DFT results

Within transition-state theory on rev-vdW-DF2//r2SCAN+rVV10 (no better than guessing on published processes), the initial uptake of MoO2Cl2 with no inhibitor on bare NiSi(010), in the setting Pnma, whose b is the shortest axis versus amorphous HfO2 with 6.7 OH per nm² (precursor at 10 Pa) (remark: this method missed its lab check on sticking probabilities; first steps on ideal surfaces, not a film's selectivity; one patch of a glass that a learned potential made; the slab has a lower form; this approach missed its lab check on selectivity; uptake on NiSi(010) may be too high) is found to have an orders of magnitude in uptake-rate ratio, NiSi(010) over HfO2, at 250 °C of 0.0, an orders of magnitude in uptake-rate ratio, NiSi(010) over HfO2, at 400 °C of 0.1 and an orders of magnitude in uptake-rate ratio, NiSi(010) over HfO2, at 550 °C of 0.4.